Relaxed structures from a DFT study of interstitial O near the interface of amorphous Al2O3 on amorphous In3GaZn2O8

They can include metastable forms and reference structures, such as a clean host or a free molecule. Learned potentials proposed many of the starting structures, and made any amorphous part.

A periodic cell (Al52Ga10In30O158Zn20), relaxed in r2SCAN:
270
Lattice="11 0 0 0 11 0 0 0 26.1985" pbc="T T T"
O 7.54 9.48 0.242
O 0.334 10.075 0.192
In 8.24 3.541 0.383
In 2.547 3.769 0.619
O 5.541 7.163 0.59
Zn 6.927 0.246 0.807
Zn 3.58 0.365 0.778
O 9.215 5.211 0.995
Ga 5.729 5.282 1.035
O 5.969 3.223 1.142
In 3.474 7.471 1.093
O 1.326 7.744 1.147
In 9.395 9.111 1.077
O 3.849 5.234 1.407
In 0.088 6.046 1.404
Zn 0.039 2.457 1.613
O 9.173 2.269 1.711
O 3.272 9.69 1.731
O 3.29 2.062 1.912
Zn 1.335 9.716 1.953
O 1.03 4.02 2.248
O 5.849 0.134 2.429
O 9.444 7.509 2.423
O 0.859 0.819 2.539
O 8.857 10.528 2.569
O 6.525 5.654 2.744
Zn 8.461 5.738 2.713
In 5.34 2.144 2.788
O 3.927 7.279 3.158
Zn 4.125 5.199 3.409
Ga 10.336 0.114 3.485
Ga 2.334 1.556 3.467
Zn 8.862 2.74 3.542
O 0.566 6.537 3.621
O 0.255 9.463 3.641
In 4.275 9.46 3.576
O 7.158 1.977 3.95
O 9.44 4.519 4.01
Ga 10.189 7.756 4.142
O 4.713 3.54 4.201
O 6.157 8.926 4.177
In 7.265 10.707 4.154
O 3.509 0.36 4.278
In 0.649 4.458 4.306
Zn 2.308 7.139 4.295
O 10.035 1.5 4.604
In 6.429 6.896 4.572
O 2.663 5.304 4.817
O 1.76 2.595 4.878
O 8.543 7.145 5.037
O 2.954 8.711 5.25
Zn 1.194 9.507 5.39
In 6.306 2.871 5.647
O 8.813 10.158 5.609
O 6.853 4.995 5.674
O 10.842 8.126 5.924
Zn 4.29 0.486 6.047
O 6.316 0.479 5.977
In 8.96 4.996 6.066
In 3.146 3.908 6.188
O 0.11 4.865 6.296
O 5.214 6.97 6.3
In 9.18 1.045 6.482
Zn 1.18 1.615 6.532
O 4.488 2.365 6.594
O 8.137 2.955 6.744
In 8.858 8.415 6.897
O 1.159 10.674 6.883
Zn 0.383 6.582 7.063
In 3.898 8.235 7.165
Zn 5.896 5.492 7.325
O 10.615 2.026 7.521
O 4.293 10.278 7.604
O 2.12 2.877 7.736
O 9.364 6.429 7.673
O 1.79 7.754 7.894
In 6.43 10.759 8
O 4.194 4.732 8.052
O 7.204 8.762 8.14
Ga 0.924 9.471 8.228
O 8.369 0.553 8.378
In 4.002 2.556 8.691
O 10.176 9.142 8.831
O 5.97 1.749 8.852
In 7.811 2.78 8.857
O 6.848 4.824 8.924
In 0.398 3.04 9.116
Zn 8.636 5.618 9.275
O 4.408 8.037 9.312
O 9.46 3.868 9.743
Zn 2.242 7.466 9.834
In 3.914 10.098 9.846
O 3.247 1.065 9.937
O 1.785 9.642 9.858
In 4.85 5.201 10.039
In 6.585 8.25 10.116
In 9.296 0.06 10.151
O 6.014 10.339 10.195
O 10.863 1.347 10.374
O 1.84 3.756 10.42
Ga 10.156 8.043 10.391
O 8.51 7.179 10.486
Zn 1.513 0.46 10.666
O 4.639 3.24 10.694
O 0.52 6.896 10.706
Zn 5.97 1.519 10.849
O 7.973 1.655 10.866
O 3.181 6.258 11.02
O 6.036 6.419 11.238
O 9.851 9.525 11.544
Ga 3.034 2.789 11.584
In 9.29 2.888 11.861
In 1.401 5.272 11.928
O 3.631 9.524 12.014
Zn 7.906 6.267 12.189
In 4.435 7.46 12.23
O 2.16 1.312 12.302
O 6.176 8.681 12.442
O 10.96 3.79 12.511
O 5.265 1.307 12.649
Zn 5.353 10.413 12.748
O 8.184 4.497 12.802
O 2.948 4.106 12.89
O 10.063 1.295 13.263
Ga 9.823 9.008 13.328
O 8.571 7.648 13.483
Ga 0.893 1.411 13.579
In 2.326 9.305 13.614
O 3.301 7.384 13.909
O 0.458 8.311 13.87
O 0.716 5.589 14.043
Ga 5.884 2.166 14.116
O 5.823 3.994 14.261
Al 10.921 4.063 14.259
Zn 3.984 4.6 14.313
In 6.914 8.434 14.431
O 7.676 2.277 14.532
Al 7.736 4.169 14.502
O 1.314 10.88 14.532
O 6.25 10.408 14.606
O 0.964 2.754 14.814
O 9.364 9.963 14.883
Al 0.575 6.961 15.04
In 9.274 1.122 15.198
O 9.464 3.992 15.278
O 7.402 5.691 15.508
O 3.082 9.31 15.642
O 5.527 7.594 15.674
Al 3.619 7.56 15.77
O 5.2 1.662 15.85
O 4.034 5.713 15.922
O 10.115 7.189 16.025
Al 5.952 0.128 16.139
O 1.889 6.827 16.173
Al 1.871 10.463 16.213
O 2.995 3.481 16.34
Al 9.877 8.954 16.261
Al 5.777 5.92 16.415
Al 1.312 2.568 16.583
Al 2.364 5.146 16.673
Al 8.518 6.512 16.677
O 10.435 1.905 16.813
O 8.206 8.39 16.774
O 2.158 1.046 16.851
O 0.351 9.69 16.919
O 7.648 0.061 16.988
Al 4.525 2.894 16.991
O 0.647 4.277 16.98
Al 9.809 3.611 17.142
O 5.692 4.216 17.283
O 5.426 9.926 17.325
O 7.986 2.802 17.673
O 8.944 5.115 17.706
Al 7.101 9.407 17.661
O 3.85 7.668 17.819
O 6.85 6.362 17.887
Al 7.259 4.379 18.126
O 2.638 10.17 18.232
Al 4.127 9.294 18.329
Al 7.87 1.229 18.383
O 2.515 5.269 18.431
O 4.235 1.97 18.454
Al 2.566 1.052 18.689
O 1.464 2.538 18.69
Al 0.861 9.595 18.661
Al 2.69 6.924 18.919
Al 1.058 4.339 19.031
O 10.219 3.459 19.082
O 1.306 7.967 19.145
O 6.464 0.59 19.261
O 9.297 0.852 19.348
O 6.97 8.769 19.262
O 10.138 9.111 19.268
Al 10.874 1.827 19.394
O 0.034 5.744 19.439
O 0.805 0.203 19.485
Al 7.198 6.967 19.556
Al 9.396 5.002 19.813
O 7.486 4.596 19.88
O 8.888 6.813 19.91
Al 10.64 7.426 19.878
Al 5.027 1.539 20.008
O 4.567 9.334 20.136
Al 9.447 10.352 20.293
O 3.315 0.847 20.417
Al 6.356 10.054 20.45
O 3.421 6.787 20.527
O 5.954 6.45 20.732
O 1.822 4.292 20.854
O 5.85 2.833 20.985
O 0.433 1.906 21.177
Al 6.162 4.663 21.237
O 7.969 10.304 21.181
Al 4.818 7.76 21.289
Al 0.954 0.209 21.39
O 5.506 0.375 21.455
O 2.028 9.804 21.506
Al 3.744 10.43 21.511
O 9.785 4.668 21.557
Al 2.91 5.489 21.591
O 0.082 7.45 21.602
O 10.428 10.414 21.72
Al 1.329 3.092 22.041
O 6.185 8.794 21.976
O 4.351 4.616 22.171
Al 6.471 1.708 22.316
Al 1.644 8.155 22.359
Al 0.055 5.76 22.453
O 3.611 8.327 22.55
O 8.133 2.3 22.677
O 1.847 6.312 22.741
Al 7.545 9.596 22.737
O 7.153 4.883 22.785
Al 8.787 4.103 22.913
O 2.733 2.44 22.979
O 0.581 4.043 23.28
O 3.917 10.91 23.323
O 0.987 0.436 23.415
Al 10.461 10.043 23.424
Al 4.116 3.434 23.479
O 8.986 8.928 23.504
O 6.989 0.101 23.613
O 5.547 2.403 23.692
O 9.799 5.894 23.742
O 0.726 8.811 23.848
Al 2.608 0.899 23.877
O 4.989 6.481 24.009
Al 6.522 5.776 24.199
Al 4.11 7.936 24.188
Al 8.512 1.532 24.261
Al 9.233 7.383 24.414
Al 5.361 10.827 24.366
O 9.808 0.354 24.563
O 9.296 3.383 24.571
O 7.526 7.128 24.821
O 5.352 9.114 24.814
Al 0.026 3.883 24.926
O 3.971 3.424 25.271
O 2.788 8.046 25.33
Al 0.494 0.637 25.37
O 6.549 4.618 25.544
O 2.31 0.671 25.561
Al 5.65 2.616 25.584
Al 0.993 8.413 25.611
O 7.429 1.806 25.657
O 5.148 0.791 25.843
O 0.407 2.367 25.846
O 10.242 7.758 25.808
Al 6.518 8.219 25.814
O 0.986 4.978 25.934

A periodic cell (Al104Ga20In60O317Zn40, charge +1, net moment 1 μB), relaxed in HSE06:
541
Lattice="11 11 0 -11 11 0 0 0 26.1985" pbc="T T T"
O -3.457 9.458 0.249
O 7.546 9.476 0.243
O 0.335 10.052 0.212
O 0.338 21.063 0.206
In -2.75 3.525 0.394
In -2.754 14.526 0.405
O -5.475 7.17 0.594
O 5.535 7.186 0.609
In 2.586 3.75 0.66
In 2.584 14.742 0.657
Zn -4.057 11.221 0.812
Zn 6.942 11.236 0.805
Zn -7.393 11.332 0.775
Zn 3.624 11.331 0.781
O -1.755 5.171 1.019
Ga -5.259 5.293 1.042
O -1.746 16.169 1.025
Ga -5.255 16.303 1.048
In 3.471 7.462 1.107
O 1.32 7.705 1.148
In -1.612 9.085 1.083
O -5.001 14.194 1.141
O 6.006 14.199 1.139
In 3.464 18.46 1.093
O 1.315 18.71 1.136
In -1.613 20.093 1.081
O 3.874 5.221 1.416
In 0.106 6.005 1.421
O 3.87 16.215 1.412
In 0.111 17.007 1.424
Zn 0.061 2.416 1.613
Zn 0.059 13.419 1.621
O -1.811 2.257 1.707
O -7.727 9.666 1.745
O -1.811 13.256 1.712
O 3.278 9.665 1.754
O -7.696 13.032 1.917
O 3.309 13.033 1.92
Zn -9.663 9.709 1.952
Zn 1.341 9.71 1.954
O 1.053 3.975 2.272
O 1.055 14.975 2.276
O -1.534 7.483 2.405
O -5.14 11.124 2.429
O 5.862 11.138 2.426
O -1.539 18.492 2.403
O -2.142 10.499 2.571
O 8.859 10.502 2.575
O -10.132 11.792 2.567
O 0.868 11.79 2.566
O -4.468 5.669 2.746
Zn -2.53 5.724 2.721
Zn -2.527 16.73 2.721
In -5.636 13.123 2.771
In 5.366 13.136 2.773
O -4.465 16.668 2.751
O -7.089 7.258 3.147
O 3.925 7.253 3.162
Zn 4.125 5.161 3.419
Zn 4.12 16.172 3.415
Zn -2.121 2.706 3.539
Ga -0.67 11.084 3.493
Ga 10.332 11.087 3.493
Ga -8.649 12.532 3.473
Ga 2.35 12.532 3.471
Zn -2.124 13.705 3.543
O 0.574 6.495 3.616
In -6.742 9.432 3.581
O 0.25 9.435 3.631
In 4.256 9.432 3.592
O 0.567 17.498 3.613
O 0.25 20.438 3.633
O -1.557 4.491 4.019
O -3.835 12.952 3.952
O 7.165 12.962 3.954
O -1.56 15.491 4.02
Ga -0.795 7.727 4.113
In -3.747 10.69 4.149
In 7.254 10.699 4.148
Ga -0.801 18.733 4.112
O -4.865 8.921 4.186
O 6.136 8.929 4.191
O -6.266 14.496 4.178
O 4.733 14.509 4.183
In 0.65 4.427 4.312
Zn 2.321 7.087 4.301
O -7.485 11.331 4.286
O 3.511 11.332 4.291
In 0.646 15.43 4.314
Zn 2.314 18.095 4.293
O -0.962 1.47 4.614
In -4.574 6.896 4.579
In 6.419 6.9 4.576
O -0.957 12.47 4.611
O 2.671 5.255 4.837
O 2.662 16.263 4.831
O 1.769 2.57 4.881
O 1.771 13.574 4.876
O -2.462 7.131 4.996
O -2.469 18.134 4.994
O -8.064 8.689 5.231
O 2.941 8.684 5.237
Zn 1.184 9.48 5.378
Zn 1.178 20.48 5.386
O -2.19 10.159 5.585
O 8.801 10.164 5.596
In -4.693 13.877 5.612
In 6.311 13.885 5.618
O -4.147 4.996 5.68
O -4.154 15.992 5.675
O -0.17 8.099 5.894
O -0.18 19.101 5.894
Zn -6.681 11.5 6.039
O -4.665 11.478 5.984
Zn 4.319 11.51 6.039
O 6.337 11.491 5.986
In -2.05 15.983 6.047
In -2.043 4.979 6.05
In 3.113 3.868 6.218
In 3.122 14.873 6.202
O 0.105 4.847 6.287
O -5.835 6.945 6.268
O 5.184 6.958 6.286
O 0.094 15.851 6.289
Zn 1.155 1.579 6.513
In -1.855 12.036 6.469
In 9.142 12.041 6.475
Zn 1.158 12.582 6.506
O -6.485 13.382 6.605
O 4.518 13.39 6.608
O -2.884 2.948 6.746
O -2.887 13.94 6.739
In -2.136 8.398 6.823
In -2.149 19.401 6.824
O -9.837 10.648 6.871
O 1.172 10.648 6.861
Zn 0.364 6.569 7.056
In -7.12 8.254 7.119
In 3.885 8.254 7.13
Zn 0.361 17.574 7.057
Zn -5.148 5.473 7.309
Zn -5.15 16.464 7.306
O -0.406 1.998 7.499
O -0.401 12.98 7.503
O -1.658 6.415 7.636
O -6.699 10.287 7.607
O 4.305 10.29 7.598
O -1.669 17.423 7.633
O 2.12 2.806 7.745
O 2.118 13.824 7.73
O 1.774 7.758 7.859
O 1.767 18.758 7.863
O -3.832 8.734 7.972
O 7.179 8.756 8.004
In -4.574 10.745 7.991
In 6.429 10.765 7.994
O 4.163 4.698 8.069
O 4.166 15.709 8.078
Ga 0.917 9.466 8.21
Ga 0.922 20.465 8.223
O -2.653 11.54 8.376
O 8.348 11.562 8.39
In -7.004 13.51 8.691
In 3.995 13.546 8.694
O -0.83 9.149 8.797
In -3.231 13.753 8.832
In 7.776 13.772 8.842
O -0.827 20.164 8.817
O -4.181 4.818 8.915
O -5.057 12.692 8.919
O 5.948 12.723 8.915
O -4.186 15.794 8.909
In 0.359 2.985 9.097
In 0.366 13.998 9.083
Zn -2.368 5.587 9.243
O -6.646 8.024 9.218
O 4.354 8.047 9.248
Zn -2.383 16.582 9.228
O -1.568 3.83 9.709
O -1.569 14.828 9.677
Zn 2.236 7.491 9.792
O -9.179 9.641 9.835
O 1.806 9.654 9.822
In 3.933 10.121 9.825
Zn 2.268 18.509 9.806
In -4.462 8.137 9.864
In 6.542 8.175 9.902
In -7.05 10.096 9.858
In 4.816 5.173 10.031
O -7.741 12.058 9.999
O 3.252 12.08 9.977
In 4.815 16.2 10.041
In -1.732 11.061 10.149
O -4.944 10.161 10.183
O 6.041 10.21 10.171
In 9.265 11.07 10.16
Ga -0.87 8.049 10.34
Ga -0.868 19.049 10.34
O -0.141 1.304 10.362
O 1.779 3.734 10.386
O -2.517 7.193 10.401
O -0.154 12.326 10.362
O 1.81 14.744 10.363
O -2.514 18.185 10.405
O 0.502 6.905 10.637
O 0.516 17.925 10.641
Zn -9.496 11.417 10.676
Zn 1.5 11.441 10.655
O -6.404 14.236 10.703
O 4.607 14.255 10.713
Zn -5.048 12.636 10.925
Zn 5.96 12.648 10.914
O -3.042 12.65 10.859
O 7.97 12.663 10.888
O 3.17 6.277 11.002
O 3.193 17.305 11.037
O -5.018 6.512 11.133
O 5.978 6.494 11.116
O -1.173 9.513 11.515
Ga -8.044 13.76 11.54
Ga 2.97 13.783 11.549
O -1.196 20.501 11.534
In 1.393 5.299 11.833
In -1.765 13.93 11.815
In 1.411 16.31 11.799
In -1.777 2.954 11.866
O -7.307 9.519 12.02
O 3.666 9.565 11.991
Zn -3.162 6.401 12.141
Zn -3.165 17.346 12.1
In 4.405 7.505 12.174
In -6.556 7.472 12.29
O -8.921 12.31 12.318
O 2.089 12.323 12.305
O -0.158 14.983 12.369
O -0.169 3.989 12.452
O -3.045 4.539 12.61
O 6.16 8.584 12.582
O -3.074 15.494 12.557
O -4.82 8.529 12.74
Zn 5.454 10.364 12.748
O -5.667 12.211 12.693
O 5.338 12.243 12.692
O 2.874 4.09 12.818
Zn -5.494 10.324 12.794
O 2.877 15.112 12.832
Ga -1.107 8.966 13.294
O -0.987 12.427 13.311
Ga -1.158 19.964 13.304
O -0.969 1.392 13.351
O -2.329 7.583 13.498
O -2.398 18.582 13.505
Ga 0.854 1.435 13.639
In 2.414 9.473 13.631
Ga 0.831 12.453 13.593
O 0.598 8.386 13.738
In -8.55 9.444 13.675
O 3.38 7.537 13.92
O 0.832 16.686 13.944
O 0.547 19.444 13.854
O 0.898 5.665 14.024
O 3.346 18.5 14.004
Al -0.06 15.209 14.087
Al -0.037 4.213 14.175
Ga -5.112 13.019 14.218
Ga 5.877 13.082 14.201
O 5.668 14.917 14.249
Al -3.487 15.186 14.24
Al -3.477 4.221 14.286
O -5.336 14.874 14.252
Zn 3.803 4.394 14.367
Zn 3.822 15.484 14.366
In 6.959 8.433 14.472
O -3.314 13.402 14.476
O 7.687 13.421 14.458
In -3.89 8.499 14.595
O -9.587 10.973 14.62
O 1.329 10.974 14.573
O 6.284 10.364 14.693
O -4.62 10.46 14.675
O 0.933 13.908 14.715
O 0.949 2.883 14.764
O -1.585 9.935 14.817
Al 0.733 7.092 14.947
O 9.392 9.921 14.861
O -1.581 15.496 14.928
Al 0.739 18.055 14.934
O -1.549 4.479 15.056
In -1.871 12.075 15.206
In 9.124 12.116 15.232
O -3.736 16.71 15.3
O -3.714 5.688 15.368
Al 3.596 7.608 15.715
O -7.851 9.381 15.718
O 3.014 9.353 15.705
O 4.017 5.756 15.866
O -0.799 7.25 15.861
Al -7.356 7.619 15.853
O 5.538 7.638 15.882
O -5.379 7.658 15.942
O -5.773 12.532 15.933
O 5.217 12.565 15.9
O 4.038 16.764 15.918
Al -2.032 16.909 15.886
O -0.853 18.266 15.856
Al -2.028 5.96 15.964
O 1.932 6.902 16.211
O 1.897 17.865 16.209
Al -0.898 20.027 16.2
O 3.019 3.529 16.286
Al 5.744 5.756 16.314
Al -1.244 8.962 16.293
Al 1.799 10.535 16.271
Al -9.024 10.559 16.307
Al -4.836 11.044 16.296
Al 6.091 11.045 16.288
O 3.001 14.53 16.278
Al -5.234 5.838 16.393
Al 1.24 2.65 16.529
Al 1.197 13.662 16.469
O -2.922 8.46 16.616
O -0.602 2.065 16.706
Al 2.369 5.197 16.693
O -0.635 13.091 16.661
Al 2.373 16.189 16.718
O 7.733 8.385 16.751
O -3.165 11.405 16.801
O 7.768 11.436 16.76
O 0.259 9.733 16.941
O -8.883 12.178 16.92
O 2.017 12.168 16.885
Al 4.532 13.868 16.944
O 0.666 4.333 17.041
Al -6.475 13.825 16.962
O 0.48 20.736 16.965
O 0.641 15.319 17.054
O -5.257 15.125 17.165
O 5.737 15.17 17.22
Al -1.22 3.587 17.402
O 8.656 9.049 17.383
O -5.473 9.826 17.395
O 5.375 9.882 17.407
Al -1.246 14.56 17.442
O -2.104 5.166 17.545
Al -4.455 8.255 17.493
O -2.153 16.137 17.466
Al 5.993 8.127 17.617
O 8.046 13.889 17.834
O -7.136 7.746 17.869
O -2.97 13.877 17.879
O -4.492 17.35 17.942
O -4.38 6.398 17.966
O 4.019 7.801 17.975
Al -3.734 4.462 18.117
Al -3.765 15.444 18.106
O -8.33 10.289 18.24
O 2.521 10.298 18.198
Al 7.906 12.229 18.338
O 2.568 5.344 18.44
Al -6.866 9.391 18.365
Al 4.005 9.507 18.431
Al -3.094 12.216 18.365
O 4.2 13.037 18.442
O -6.779 13.057 18.494
O 2.544 16.305 18.467
Al 0.805 9.645 18.681
Al 2.521 12.184 18.715
Al 0.935 20.644 18.736
O 1.444 2.616 18.811
Al -8.44 12.164 18.761
O 1.408 13.596 18.857
Al 2.755 6.988 18.969
Al 2.745 17.956 18.974
Al 1.123 4.406 19.089
O 1.368 8.032 19.141
Al 1.09 15.392 19.098
O -0.796 3.515 19.185
O -4.541 11.603 19.178
O 6.46 11.611 19.162
O -0.819 14.516 19.212
O 1.376 18.999 19.182
O -4.193 8.542 19.251
O 6.638 8.491 19.261
O -0.84 9.104 19.3
O 9.342 11.891 19.338
O -0.733 20.141 19.347
O 0.049 5.78 19.441
O -1.678 11.899 19.381
O 0.017 16.778 19.437
Al -0.103 1.881 19.534
O 0.756 11.222 19.6
O -10.157 11.263 19.558
Al -0.129 12.873 19.584
Al -3.788 6.816 19.698
Al -3.824 17.799 19.688
O -3.504 4.769 19.869
Al -1.564 5.064 19.946
Al -0.328 7.455 19.912
O -3.515 15.797 19.851
Al -0.32 18.464 19.914
O -2.072 6.829 20.023
Al -5.915 12.563 19.999
Al 5.073 12.575 19.965
Al -1.585 16.083 19.969
O -2.097 17.862 19.977
O -6.469 9.38 20.157
O 4.468 9.431 20.182
Al -4.627 10.005 20.304
Al 6.337 10.006 20.293
Al -1.515 10.373 20.283
Al 9.484 10.381 20.264
O -7.64 11.915 20.44
O 3.345 11.92 20.388
O 3.433 6.804 20.574
O 3.449 17.787 20.574
O 1.839 4.351 20.909
O -5.065 6.417 20.886
O 5.92 6.41 20.909
O 1.809 15.354 20.926
O 7.957 10.177 21.016
O -5.08 13.867 20.986
O 5.905 13.87 20.961
O -3.032 10.219 21.068
O 0.437 1.942 21.274
Al -6.171 7.787 21.322
Al 4.815 7.799 21.324
O 0.417 12.927 21.315
Al 6.128 15.665 21.328
O -5.424 11.394 21.404
O 5.561 11.413 21.386
Al -4.891 15.663 21.36
O -8.951 9.848 21.537
Al -7.22 10.494 21.498
Al 3.77 10.547 21.504
Al -10.055 11.233 21.485
Al 0.925 11.213 21.503
O -1.166 4.667 21.626
O 0.156 7.455 21.62
O 2.064 9.867 21.581
O -1.189 15.68 21.641
O 0.136 18.442 21.631
Al 2.933 5.529 21.674
Al 2.931 16.522 21.672
O -0.613 10.428 21.773
O 10.382 10.48 21.751
O -4.84 8.819 21.977
O 6.134 8.84 21.97
Al 1.363 3.133 22.093
Al 1.352 14.129 22.108
O 4.346 4.594 22.233
O 4.344 15.586 22.222
Al -4.492 12.706 22.321
Al 6.5 12.719 22.303
Al 1.686 8.184 22.411
Al 1.678 19.183 22.395
Al 0.095 5.783 22.526
Al 0.095 16.781 22.539
O -7.396 8.321 22.58
O 3.597 8.288 22.601
Al 7.539 9.605 22.636
Al -3.457 9.603 22.662
O -2.837 13.317 22.709
O 8.16 13.321 22.688
O -3.832 4.872 22.834
O 1.866 6.328 22.824
O 1.873 17.338 22.821
O -3.835 15.871 22.853
Al -2.183 4.136 22.981
O -8.258 13.444 23.023
O 2.734 13.432 23.023
Al -2.19 15.129 23
O 0.619 4.073 23.336
O -7.036 10.94 23.297
O 3.965 10.954 23.301
O 0.611 15.078 23.346
O -9.989 11.442 23.43
Al -0.58 21.019 23.432
O -2.051 8.912 23.486
Al -0.581 10.004 23.462
O 7.019 11.105 23.544
O 0.996 11.432 23.462
Al -6.87 14.411 23.533
Al 4.126 14.405 23.522
O -2.048 19.92 23.453
O -3.98 11.104 23.572
O -5.429 13.395 23.7
O 5.57 13.397 23.687
O -1.219 5.905 23.752
O -1.216 16.91 23.768
O 0.715 8.813 23.873
Al -8.362 11.884 23.887
Al 2.629 11.877 23.905
O 0.714 19.831 23.857
O -6.021 6.47 24.045
O 4.979 6.458 24.084
Al -4.487 5.776 24.231
Al -6.893 7.93 24.21
Al 4.11 7.921 24.228
Al -5.603 10.817 24.342
Al 5.405 10.823 24.337
Al -2.465 12.522 24.273
Al 8.544 12.537 24.255
Al -4.478 16.783 24.25
Al -1.792 7.388 24.423
Al -1.791 18.404 24.41
O -1.665 3.373 24.6
O -1.189 11.328 24.587
O 9.82 11.338 24.564
O -1.668 14.374 24.617
O -3.485 7.122 24.843
O -5.647 9.115 24.812
O 5.351 9.121 24.813
O -3.483 18.144 24.835
Al 0.07 3.833 24.969
Al 0.064 14.836 24.982
O -7 14.385 25.312
O 3.995 14.383 25.302
O 2.781 19.055 25.344
Al 0.52 0.597 25.36
O 2.786 8.052 25.36
Al 0.518 11.594 25.375
O -4.435 4.628 25.577
Al 0.986 8.402 25.633
O -8.664 11.612 25.557
O 2.337 11.607 25.576
O 7.452 12.801 25.639
Al -5.328 13.571 25.603
Al 5.678 13.589 25.59
O -4.414 15.648 25.602
Al 0.981 19.414 25.621
O -3.553 12.795 25.656
O -0.773 7.771 25.799
Al -4.493 8.217 25.816
Al 6.508 8.231 25.819
O -5.823 11.759 25.833
O 5.185 11.769 25.826
O -0.778 18.794 25.787
O 0.44 2.315 25.854
O 0.445 13.316 25.862
O 1.015 4.924 25.98
O 1.018 15.927 25.983
